AlZrTaO6 (P4_2nm), neutral Ta vacancy (V_Ta), 36 atoms per supercell, pure elements as reference / MACE-MPA-0 (machine-learned potential) / ΔEf: 16.55 eV